{"formula": "gas-phase dissociative ionization e⁻ + GaH(NMe2)2 → Ga(NMe2)2 + H⁺ + 2 e⁻", "xc": "B2GP-PLYP-D3(BJ)//ωB97X-D3(BJ)", "remark": "not checked against measurements", "minimum energy thermochemically required for the reaction at 0 K [eV]": 17.00}
{"formula": "the gas-phase dissociative electron attachment e⁻ + AlMe2(SMe) → AlMe(SMe)⁻ + CH3", "xc": "PBE0-D3(BJ)//ωB97X-D3(BJ)", "remark": "not checked against measurements", "minimum energy thermochemically required for the reaction at 0 K [eV]": 2.05}
{"formula": "the gas-phase dissociative ionization e⁻ + WH3 → WH2 + H⁺ + 2 e⁻", "xc": "B2GP-PLYP-D3(BJ)//ωB97X-D3(BJ)", "remark": "not checked against measurements", "minimum energy thermochemically required for the reaction at 0 K [eV]": 16.44}
{"formula": "gas-phase dissociative electron attachment e⁻ + Co(CO)2(NO)(CNMe) → Co(CO)2(CNMe) + NO⁻", "case": "CNMe: methyl isocyanide", "xc": "PBE0-D3(BJ)//ωB97X-D3(BJ)", "remark": "not checked against measurements", "minimum energy thermochemically required for the reaction at 0 K [eV]": 1.66}